Within PBEsol ΔSCF on r²SCAN geometries, the complex formed by sulfur incorporated on the nitrogen sublattice and sulfur incorporated on the nitrogen sublattice (SN–SN) in c-BN (charge 0, atom: B with 2 N at 1.49 to 1.51 Å, 1 B at 1.64 Å and 2 S at 1.73 to 2.23 Å, 1.7 Å from the defect) (remark: such values missed their lab check, which had only other elements) is found to have a B 1s BE shift vs. pristine crystal of -2.37 eV.